Simulation summary

According to rVV10, tetragonal Ge1 Hf4 S4 Si3 in I-42m (in the unit cell of Nb<sub>4</sub>Si<sub>3</sub>GeS<sub>4</sub>) has a lowest optical phonon frequency at Γ (imaginary shown as negative) of 103.7 cm⁻¹.
According to PET-OMat-S+D3(BJ) (machine-learned potential), trigonal Pt2 S8 Se2 Sn3 in P3m1 (uniaxially strained by -0.5% along [11-20]) has a volume per atom of 20.8 Å3/atom.
According to PBEsol, orthorhombic La2 Pd3 in Immm has an incompressibility of 97 GPa.
At the PBEsol level, trigonal In1 Na1 Se2 in P-3m1 ((0001)-plane biaxial strain: -3%, cell clamped out of plane) (remark: doubtful) shows an average high-frequency dielectric constant of 7.671 and an isotropically averaged refractive index n(λ → ∞) of 2.770.
At the rigid-ion Morse (force field) level, cubic Mg3 O4 Zn1 in Pm-3m (external pressure of 15 GPa) shows a volume per atom of 8.8 Å3/atom.
According to mBEEF, zinc-blende GaSb in F-43m (+1% biaxial strain in the (001) plane) has a ΔE vs. the undeformed cell of 2.081 meV atom⁻¹ and a mean in-plane stress (negative in compression) of 0.772 GPa.
At the TASK level, Sr2H4Se3S in Cm shows a reciprocal of the direction-averaged inverse hole effective mass of 0.970 m0.
According to LMBJ, tetragonal Cd1 Mg5 O8 Zn2 in P4/mmm has a reciprocal of the direction-averaged inverse hole effective mass of 0.727 m0.
According to r²SCAN, monoclinic Al1 Ga3 N3 P1 in Pm has a volume per atom of 13.1 Å3/atom.
According to PBEsol, monoclinic S1 Se1 Sn2 Te2 in Pm has a lowest optical phonon frequency at Γ (imaginary shown as negative) of 43.04 cm⁻¹, an EPC constant λ of 0.820 and a mean free path of electrons at 300 K of 3.108 nm.
According to PBEsol, rhombohedral As4 B2 Ga3 N1 in R3m has a formation energy from the elements of 0.01 eV per atom.
According to vdW-DF3-opt2, rhombohedral Ga1 Na1 O2 in R-3m (+3% equibiaxial strain in (0001)) (remark: doubtful) has a lowest optical phonon frequency at Γ (imaginary shown as negative) of 156.4 cm⁻¹.
According to SCAN, cubic Mg1 Ni1 Pt1 Zn1 in F-43m has a volume per atom of 13.3 Å3/atom.
At the PBEsol level, orthorhombic Al3 In1 Sb4 in Pmm2 (remark: without LO-TO splitting) shows a highest-frequency Γ mode without LO–TO splitting of 324 cm⁻¹.
According to r2SCAN+D3(BJ)-ATM, SrMgSe4 in I222 has a reciprocal of the direction-averaged inverse hole effective mass of 0.666 m0.
At the PBEsol level, tetragonal Ag1 Ge1 Se4 Tl1 in I-4 shows a formation energy from the elements of -0.21 eV per atom.